Calculated properties

bare tetragonal SrTiO3(001), TiO2-ended, recoil ejection of O from the surface, kick along the outward normal to the O atom, which has 2 O-Sr and 2 O-Ti bonds to the surface and is outermost, 1.21 nm² cell at 0 K, one trajectory after a recoil of 10.23 eV; r²SCAN molecular dynamics; kinetic energy of O along the surface normal at t = 54.08 fs: 0.93 eV; kinetic energy of O along the surface normal at t = 69.53 fs: 0.62 eV
fluorinated m-ZrO2(001) (7.5 bridging F nm⁻²), recoil ejection of O from the surface, T = 0 K, cell area A = 1.07 nm², E_recoil = 12.27 eV, outward and ⊥ surface, O bound to 3 substrate Zr atoms, height −1.75 Å relative to the topmost atom, single trajectory; r²SCAN molecular dynamics; kinetic energy of O along the surface normal at t = 43.21 fs: 1.91 eV; kinetic energy of O along the surface normal at t = 55.35 fs: 1.23 eV; kinetic energy of O along the surface normal at t = 67.43 fs: 0.89 eV; kinetic energy of O along the surface normal at t = 84.11 fs: 0.66 eV
fluorinated bixbyite Y2O3(111) (3.1 bridging F nm⁻²), recoil ejection of O from the surface, T = 0 K, cell area A = 1.94 nm², E_recoil = 12.23 eV, outward and ⊥ surface, O bound to 4 substrate Y atoms, height −1.78 Å relative to the topmost atom, single trajectory; r²SCAN molecular dynamics; kinetic energy of O along the surface normal at t = 4.48 fs: 11.59 eV; kinetic energy of O along the surface normal at t = 9.16 fs: 10.18 eV; kinetic energy of O along the surface normal at t = 13.35 fs: 8.50 eV; kinetic energy of O along the surface normal at t = 19 fs: 6.20 eV; kinetic energy of O along the surface normal at t = 25.59 fs: 4.51 eV; kinetic energy of O along the surface normal at t = 31.81 fs: 3.63 eV